First-principles data

ZrSeTe, 2D sheet, uniaxial ΔL/L0 = +1% along the in-plane direction orthogonal to a shortest lattice vector | DFT-PBEsol | work function: 4.97 eV
GeGa2Se4, sheet | DFT-PBEsol (remark: doubtful) | work function: 5.18 eV
ZrTiSe2Te2, 2D sheet, +1.5% in-plane biaxial strain | hybrid DFT (HSE06) (remark: doubtful) | work function: 4.96 eV
ZrSnSSe3, 2D sheet, uniaxial strain εxx = +1.2%, x ∥ shortest lattice vector | vdW-DF-C09 | work function: 6.00 eV
tungsten ditelluride, 2D sheet, in the unit cell of SnTe2 | HSEsol (remark: doubtful: this k-mesh is coarse for a metal) | work function: 5.18 eV
Hf2Te3S3, sheet | DFT (r2SCAN) (remark: doubtful) | work function: 4.59 eV
NbSeTe, 2D sheet, +2% in-plane biaxial strain | DFT-PBEsol | work function: 5.20 eV
WSnSe4, 2D sheet | DFT-PBE | work function: 5.09 eV
ordered ReS1.5Se0.5, 2D sheet | DFT (LDA) (remark: doubtful) | work function: 4.91 eV
SnTa2S4Se2, 2D sheet | DFT-PBE | work function: 5.28 eV
AlGaCdS4, sheet | WC (remark: doubtful) | work function: 6.50 eV
tungsten disulfide, 2D sheet, +2% in-plane biaxial strain | DFT-PBE | work function: 5.68 eV